{"formula": "Mg5P8", "sg": "C2/m", "xc": "HISS", "calculated widest DOS gap near the Fermi level EF [eV]": 1.583, "calculated HOMO-LUMO energy gap ΔEHL [eV]": 1.583}
{"formula": "Br₆CdMn₂", "sg": "C2/m, monoclinic", "xc": "rev-vdW-DF2", "remark": "doubtful", "electron effective mass [m₀]": 1.78}